Computed values

Formula, Symmetry, Theory, Result
NaNbO2(OH)2, Pc, "an optimally tuned hybrid (PBE-based, with a spin-orbit correction)", "offset of the lowest direct gap above the band gap, calculated with the optimally tuned hybrid 0.00 eV"
ZrTe3, P21/m, r²SCAN, transport spin polarization (negative if minority spins dominate) 0.0 %; smallest principal value of the plasma frequency tensor 0.94 eV; largest principal value of the plasma frequency tensor 6.08 eV; resistivity–mean free path product 29.2 10⁻¹⁶ Ω m²; ρλ along the best axis 14.0 10⁻¹⁶ Ω m²; ρ0λ along the worst transport axis 228.3 10⁻¹⁶ Ω m²
Y2SbO2, I4/mmm, r²SCAN, calculated bandgap 0.00 eV
Ga2GeS4, P-3m1, r²SCAN+rVV10, formation energy per atom -0.58 eV per atom
Lu5PtTe4, C2/m, r²SCAN+rVV10, net spin moment 0.00 μB per atom
CsZnAs, P63/mmc, r²SCAN+rVV10, low-frequency dielectric constant 12.5
KTaSiO5, Cm, PBE0, calculated direct band gap 5.43 eV; calculated Eg^SOC 5.34 eV; ρ 4.88 g/cm³
KAgO2, Cmcm, r²SCAN+rVV10, average volume per atom 17.9 A^3/atom